Computed values

Pt5S5Se3Te2 in P3m1, neutral Pt-on-Se antisite (site 2 of 3), 45-atom cell
functional: r2SCAN+D3(BJ)
remark: doubtful: the result may have an error that comes from the set-up or the analysis
mean outward shift of the defect site's first shell of neighbours: -0.089 Å